Calculated properties

An O atom (bonded to 1 In and 2 Zn; 2.84 Å from the defect) at an O vacancy holding one H (charge -1; as H on metal; the missing O was bonded to 1 Ga and 2 Zn; nearest metals Ga at 1.8 Å, Zn at 2.3 Å, Zn at 2.7 Å, In at 3.1 Å and Ga at 3.8 Å) in a-InGaZnO₄ at a low density of 4.75 g/cm³ was studied in HSE06 on r2SCAN geometries (remark: such values missed their lab check; a learned potential made the glass; metals trap two of the electrons, and in HSE06 such forms are almost never as stable as charge +1), where its ¹⁷O quadrupolar coupling constant C_Q equals 5.56 MHz.